{"formula": "low-cristobalite SiO2(101) (single-silanol coverage: 4.9 nm⁻²)", "case": "band of the O-H stretch of weakly hydrogen-bonded OH bonded to Si (the lower in wavenumber of 2 such; one mode per cell) at the reacting site before the step Sn-O-H* + HfCl4 → Sn-O-HfCl3* + HCl (earlier: SnCl4 binds at O-H and loses Cl as HCl, then H2O replaces the grafted group's Cl with OH, releasing HCl (three times)), 1.6 nm² cell", "xc": "r²SCAN+rVV10", "bond length averaged over the stretching bonds [Å]": 0.969, "longitudinal Cartesian force constant between the bonded atoms [eV/Å²]": 46.7, "length of the H···O hydrogen bond [Å]": 2.27}
{"formula": "rupture of the Si–N linkage of Si(NH2)3–NH2 (a molecular model of silicon nitride) on reaction with the F⁻ ion in water", "case": "2 further explicit waters, etchant at 1 mol/L, associative path", "xc": "DLPNO-CCSD(T)/CBS//B3LYP-D4 plus ωB97M-V/SMD solvation", "remark": "this method missed its lab check", "Gibbs free energy change from the separated reactants to the product complex at 25 °C [kJ mol⁻¹]": -6.3}
{"formula": "gaseous Co(NH2)Cp", "xc": "ωB97X-D3(BJ)", "μ [D]": 0.69}
{"formula": "Hf(NMe2)4 adsorbed on β-Si3N4(0001) with 6.0 Cl and 6.0 NH per nm²", "case": "coverage 0.67 per nm², intact", "xc": "ωB97M-V//r²SCAN+rVV10", "remark": "not checked against measurements", "E_ads (negative for stable adsorption) [eV]": -0.66}
{"formula": "otherwise clean pseudomorphic Si0.5Ge0.5(001)-2×1 on Si (−2.0% in-plane strain)", "case": "reaction NH* → N* + H* (decomposition of an adsorbed fragment; the group's H moves to a surface Ge atom that is bonded to its site) bridging neighbouring atoms of two dimers in one row (Si and Si), 2.36 nm² cell", "xc": "r²SCAN+rVV10", "remark": "not checked against measurements; one random arrangement of the alloy; the surface rearranged as it relaxed", "energy of the products relative to the reactants [eV]": 0.62, "reaction energy into the product at the optimal site identified [eV]": 0.41}
{"formula": "gallium zinc oxide (amorphous, 1 Ga per 2 Zn)", "case": "O atom (bonded to 3 Zn; 3.71 Å from the defect) at interstitial H (charge +1; as a hydroxyl; nearest metals Zn at 2.4 Å, Zn at 2.5 Å, Zn at 2.6 Å, Zn at 3.2 Å and Zn at 3.2 Å)", "xc": "LAK on r²SCAN geometries", "remark": "such values missed their lab check; a learned potential made the glass", "¹⁷O quadrupole coupling C_Q (eQV_zz/h) [MHz]": 3.37}
{"formula": "wurtzite gallium(III) nitride", "sg": "P63mc, #186", "case": "manganese atom occupying a gallium lattice site paired with a calcium atom occupying a gallium lattice site (MnGa–CaGa), charge -1, spin 2, about Cs symmetry", "xc": "HSE", "net unpaired spin on all calcium atoms combined [electrons]": 0.00, "net unpaired spin on all gallium atoms combined [electrons]": 0.10, "net unpaired spin on all manganese atoms combined [electrons]": 3.80, "net unpaired spin on all nitrogen atoms combined [electrons]": 0.10}
{"formula": "C on Si's site near the interface of nitrided SiO2 on the polar faces of 4H-SiC", "case": "0.7 Å into the 4H-SiC from interface 1, the Si face, (0001), of 4H-SiC against nitrided SiO2, at a site bonded to 3 C + 1 N", "xc": "HSE", "remark": "one site in one model; a metastable level; this method missed its lab check", "thermodynamic charge-state transition energy (0/-1) measured from the valence band top of 4H-SiC [eV]": 3.12, "(0/-1) level below E_C of 4H-SiC [eV]": 0.02, "ε(0/-1) − E_VBM, a-SiO2 [eV]": 5.67, "energy from the 0/-1 transition level up to the amorphous SiO2 CBM [eV]": 1.80, "thermodynamic charge-state transition energy (-1/-2) measured from the valence band top of 4H-SiC [eV]": 3.11, "(-1/-2) level below E_C of 4H-SiC [eV]": 0.02}
{"formula": "amorphous GeSe2 network", "case": "one CO2 molecule, at one cell's bottleneck, centred 2.42 Å from the nearest atom of the undisturbed glass, closest contact O to Se 2.83 Å, at the transition state", "xc": "r²SCAN+rVV10", "remark": "a learned potential made the glass", "harmonic vibrational frequency of the guest's 7th highest mode with the glass atoms frozen [1/cm]": 120, "harmonic vibrational frequency of the guest's 8th highest mode with the glass atoms frozen [1/cm]": 100}
{"formula": "vanadium aluminum carbide", "sg": "P63/mmc, #194", "case": "nickel atom occupying a vanadium lattice site (Ni_V)", "xc": "r²SCAN", "remark": "not checked against measurements", "defect formation energy of dissolved Ni, chemical potentials fixed by bulk Ni and bulk V [eV]": 1.79}
{"formula": "wurtzite AlN", "sg": "P63mc", "case": "Si on Al's site next to a vacancy of N, net spin 0 μB at charge +2 and 1 μB at charge +1", "xc": "DD-r²SCAN", "remark": "the pair isn't bound at some charges; such values missed their lab check", "spectral width of the emission at T = 0 K (e⁻ capture, initial q = +2) [eV]": 0.54, "0 K emission peak width (FWHM) for capture of a VBM hole by the +1 charge state [eV]": 0.52}
{"formula": "2H-tungsten diselenide", "sg": "P63/mmc, #194", "case": "phosphorus atom occupying a selenium lattice site paired with a molybdenum atom occupying a tungsten lattice site (PSe–MoW), 2H polytype, at the measured lattice, charge -1, Cs symmetry, atom: the defect's P, with 2 W and 1 Mo as neighbours", "xc": "r²SCAN", "Einstein wavenumber ν̃_E in the stiffest direction with the remaining atoms held fixed [1/cm]": 363, "single-atom vibrational frequency along the axis of intermediate stiffness with all other atoms frozen [1/cm]": 327, "lowest vibrational wavenumber from the single-atom partial Hessian (all other atoms frozen) [1/cm]": 314}
{"formula": "CoSi2(111) (bare, Si-Co-Si termination)", "case": "surface Co atom (bonded to 7 Si, and to Cl of the adsorbate; 0.5 Å below the adsorbate-free surface's top heavy atom; one of 2 alike) beside intact adsorbed MoCl5, coverage 0.91 per nm²", "xc": "r²SCAN+rVV10", "remark": "at best metastable, as a reacted form is lower", "length of the shortest cobalt–silicon bond [Å]": 2.24, "longest Co–Si bond [Å]": 2.39, "surface–adsorbate Co–Cl bond length [Å]": 2.44}
{"formula": "gallium zinc oxide (amorphous, 5 Ga per 1 Zn)", "case": "O atom (bonded to 3 Ga; 3.00 Å from the defect) at interstitial H (charge +1; as a hydroxyl; nearest metals Ga at 2.4 Å, Ga at 2.4 Å, Ga at 2.8 Å, Ga at 3.0 Å and Ga at 3.1 Å)", "xc": "HSE06 on r²SCAN geometries", "remark": "such values missed their lab check; a learned potential made the glass", "¹⁷O quadrupole coupling C_Q (eQV_zz/h) [MHz]": 4.22}
{"formula": "O3 adsorbed on bare monoclinic ZrO2(001)", "case": "coverage 0.93 per nm², intact", "xc": "r²SCAN+rVV10", "remark": "the surface is metastable, as it has a lower form; at best metastable, as a reacted form is lower in r2SCAN+rVV10; a bond of the surface opens", "deformation energy of the surface [eV]": 1.92, "deformation energy of the adsorbate [eV]": 1.15, "interaction energy of the strained adsorbate and surface in the distortion/interaction analysis [eV]": -4.85, "nonlocal dispersion contribution to the adsorption energy [eV]": -0.25, "ΔZPE_ads [eV]": 0.05, "top harmonic vibrational wavenumber of the adsorbate [1/cm]": 958}
{"formula": "α-PdCl2(110) slab", "case": "reaction Pd* + 2 Cl* + 2 THF(g) → Pd vacancy + PdCl2(THF)2(g) at a top Pd atom (originally bonded to 4 Cl), 1.55 nm² cell", "xc": "HSE06-D3(BJ)//r²SCAN+rVV10", "remark": "not checked against measurements", "overall reaction energy, normalized per atom removed [eV]": 3.19}
{"formula": "gas-phase oxidative addition Ru(Me-amd)2(CO) + N2H4 → Ru(Me-amd)2(NH2)2(CO)", "case": "Me-amd: N,N'-dimethylacetamidinate", "xc": "transition-state theory with Eckart tunneling on PW6B95-D3(BJ)//ωB97X-D3(BJ)", "remark": "the same calculation in ωB97M-V missed its lab check on rates; spin-contaminated; may be far slower at low pressure", "log10 k at 100 °C (high-pressure limit, k in cm³ molecule⁻¹ s⁻¹)": -35.5, "log10 k at 200 °C (high-pressure limit, k in cm³ molecule⁻¹ s⁻¹)": -31.3, "log10 k at 300 °C (high-pressure limit, k in cm³ molecule⁻¹ s⁻¹)": -28.3, "log10 k at 400 °C (high-pressure limit, k in cm³ molecule⁻¹ s⁻¹)": -26.1}
{"formula": "rutile TiO2", "sg": "P42/mnm", "case": "Au on Ti's site, net spin 0 μB at charge +1 and 1 μB at charge 0", "xc": "DD-r²SCAN", "remark": "one charge is never the lowest (negative U); depends on the cell's size; the host also self-traps holes; a lower state was found; such values missed their lab check", "vertical transition energy for radiative hole capture, initial charge state 0 [eV]": 0.74, "vertical hole photoionization energy of the defect in charge state +1 [eV]": 2.79}
{"formula": "amorphous In-Ga-Zn oxide (In:Ga:Zn = 1:4:1)", "case": "Ga atom (bonded to 4 O; 2.56 Å from the defect) at an O vacancy (charge +2; the missing O was bonded to 2 Ga and 1 Zn; nearest metals Ga at 2.0 Å, Ga at 2.3 Å, Ga at 2.6 Å, Zn at 2.7 Å and In at 3.4 Å)", "xc": "LAK on r²SCAN geometries", "remark": "such values missed their lab check; a learned potential made the glass; includes a lasting rearrangement of the glass", "nuclear quadrupole coupling constant C_Q of ⁷¹Ga [MHz]": -21.6}
{"formula": "diamond cubic silicon", "sg": "Fd-3m, #227", "case": "oxygen interstitial defect paired with substitutional nitrogen (O_i–N_Si), net spin 1 μB at charge 0 and 0 μB at charge -1", "xc": "HSE", "remark": "from an extrapolated curve; such barriers missed their lab check, and real ones can be far lower", "classical thermal barrier for hole capture from the 1D configuration-coordinate model, starting charge state -1 [eV]": 0.36}
{"formula": "zinc-blende AlAs", "sg": "F-43m", "case": "Ag migration by the interstitial mechanism, path: the lowest for long-range travel, charge +1", "xc": "GGA-PBEsol", "remark": "a rival form or path lies close; not checked against measurements", "minimum eigenvalue of ΔP_ij = P_ij(saddle) − ⟨P_ij(ground state)⟩, averaged over orientations, P being the elastic dipole tensor (positive for expansion) [eV]": 0.0, "intermediate principal value of the saddle-point elastic dipole tensor relative to the orientation-averaged ground state (positive = expansive) [eV]": 3.0, "highest principal value of the activation elastic dipole tensor (saddle point minus orientation-averaged ground state, positive for expansion) [eV]": 3.0}
{"formula": "SiH2I2* → SiHI2* + H* over Si-terminated NbSi2(10-12) in the presence of 7.8 CH3O per nm²", "case": "1.53 nm² cell", "xc": "RPBE//rev-vdW-DF2", "remark": "the barrier may be too high, as the path starts above the reactants' lowest state; the surface itself rearranges; the layer rearranges into a higher form than its reference, and a lower one may exist; the barrier may be too low, as DFT didn't follow the whole path", "saddle-point energy with respect to the gaseous reactant [eV]": 2.33}
{"formula": "clean Ni(111)", "case": "ordered monolayer of the sulfonic acid C6H6O3S (R-SO3H → RSO3* + ½ H2, R = phenyl), 3.21 molecules per nm², 1 per cell", "xc": "rev-vdW-DF2", "average number of bonds anchoring the adsorbate to the surface [per molecule]": 2, "mean bonding distance between oxygen in the molecule and nickel in the surface [Å]": 1.96}
{"formula": "electron-impact ion-pair formation from the gas-phase NbCl5–tetrahydrofuran adduct, giving NbCl5⁻ and the THF radical cation with the electron scattered", "case": "thf: tetrahydrofuran", "xc": "r²SCAN-D4//ωB97X-D3(BJ)", "remark": "not checked against measurements", "thermochemical threshold at 0 K [eV]": 6.90}
{"formula": "ferroelectric orthorhombic hafnium dioxide", "case": "carbon atom occupying an oxygen lattice site paired with a carbon atom occupying an oxygen lattice site (CO–CO), charge +1, spin 1/2, on the O site with 4 Hf at a mean 2.18 Å and the O site with 4 Hf at a mean 2.18 Å, about C1 symmetry, nucleus: Hf with 6 O at 1.97 to 2.48 Å and 2 C at 2.27 to 2.29 Å, 2.27 Å from the atom with the most spin", "xc": "PBEsol on HSE06 geometries", "remark": "hardly checked against measurements for such a metal; the electron may be partly the host's own; the orbital term is left out, and may be large; the isotropic part lacks core polarization", "A_iso(¹⁷⁷Hf) [MHz]": -9.96, "¹⁷⁷Hf anisotropic hyperfine parameter b (A∥ = a + 2b) [MHz]": 5.57}
{"formula": "gaseous Ni(OH)(hfac)⁺", "case": "doublet, cation of: (hexafluoroacetylacetonato)(hydroxo)nickel", "xc": "r²SCAN-D4//ωB97X-D3(BJ)", "remark": "a ground state's spin is unsure", "electronic spin-state splitting E_quartet − E_doublet [eV]": 0.01}
{"formula": "short-circuited TiN(111)/Pca2_1-Hf0.5Zr0.5O2(001)/TiN(111) heterostructure with each electrode terminated by its Ti plane", "case": "8 cation planes thick, ordered alloy, rock-salt TiN strained to fit the film, abrupt single-domain model, polarization counted from cubic fluorite, with W in place of all the outermost cations and 1 O added for each outermost cation at its top interface, polarized away from the top interface", "xc": "PBEsol with a finer k-mesh on r²SCAN+rVV10 geometries", "remark": "the same calculation in HSE06 missed its lab check; the film became distorted at an interface", "electron SBH at the interface on the tail side of the polarization vector [eV]": 1.94, "electron SBH at the interface on the head side of the polarization vector [eV]": 0.27, "hole Schottky barrier height with polarization pointing away from the interface [eV]": 2.08, "hole barrier height for polarization directed toward the interface [eV]": 3.76}
{"formula": "the aqueous cleavage of the Si-O bond of Si(OH)2-O in the ring Si(OH)2O(SiH2O)4 (a cluster model of SiO2) by H3PO4 with H3O⁺", "case": "3 further explicit waters, etchant at 1 mol/L, its parts already together, associative path", "xc": "ωB97M-V/SMD//B3LYP-D4", "remark": "this method missed its lab check", "reactant-complex free energy at 25 °C, referenced to the free reactants [kJ mol⁻¹]": 24.5, "free energy of the Si–O bond-forming transition state TS1 relative to the isolated reactants at 25 °C [kJ mol⁻¹]": 64.9, "ΔG for forming the first intermediate, an adduct, from the separate reactants at 25 °C [kJ mol⁻¹]": 54.8, "ΔG(separated reactants → TS2) at 25 °C (H transfer) [kJ mol⁻¹]": 63.7, "relative free energy at 25 °C of the adduct formed as the second intermediate, with the sum of the isolated reactants set to zero [kJ mol⁻¹]": 62.4, "Gibbs free energy change from the separated reactants to the product complex at 25 °C [kJ mol⁻¹]": 37.6}
{"formula": "triniobium aluminide", "sg": "Pm-3n, #223", "case": "unsupported Ø 0.92 nm nanowire with [110] axial orientation, made, 28 atoms per repeat, as Al7Nb21, 300 K, current along the wire", "xc": "RPBE on rescaled r²SCAN geometries", "remark": "not checked against measurements; functionals differ widely on its moments", "ballistic conductance G_b [G₀]": 1.11, "ballistic conductance per unit cross-sectional area [×10¹⁵ S/m²]": 0.127, "conductance per unit cross section relative to bulk in the ballistic limit": 0.128, "electrical conductivity normalized to the bulk value for the same constant relaxation time": 0.0481, "majority-spin fraction of the ballistic conductance [%]": 41}
{"formula": "the aqueous cleavage of the Ge-O bond of GeH(GeH3)2-OH (a cluster model of germanium) by water", "case": "3 further explicit waters, in pure water, associative path", "xc": "ωB97M-V/SMD//B3LYP-D4", "remark": "this method missed its lab check", "effective activation Gibbs energy at 25 °C (maximum rise above the lowest preceding minimum, reactants included) [kJ mol⁻¹]": 101.5, "log10 of the reaction rate per bond in 1/s from the Eyring equation for pure water at 25 °C": -5.0}
{"formula": "alpha-aluminium oxide", "case": "copper interstitial defect paired with a magnesium atom occupying an aluminum lattice site (Cu_i–Mg_Al), charge +1, spin 1/2, about C1 symmetry, nucleus: Mg with 6 O at 1.91 to 2.08 Å and 1 Cu at 2.20 Å, part of the defect, 2.2 Å from the atom with the most spin", "xc": "PBEsol on HSE06 geometries", "remark": "the isotropic part lacks core polarization", "²⁵Mg Fermi contact term a_iso [MHz]": 1.20, "anisotropic ²⁵Mg hyperfine coupling constant b (A∥ = a + 2b) [MHz]": -0.20}
{"formula": "clean GaAs(110) surface", "case": "Si atom (bonded to H and 3 N) of intact adsorbed SiH(NMe2)3, coverage 0.74 per nm²", "xc": "r²SCAN+rVV10", "Si–H bond length [Å]": 1.49, "length of the shortest silicon–nitrogen bond [Å]": 1.70, "longest Si–N bond [Å]": 1.85, "height along the surface normal, measured from the adsorbate-free slab's topmost heavy atom [Å]": 3.1}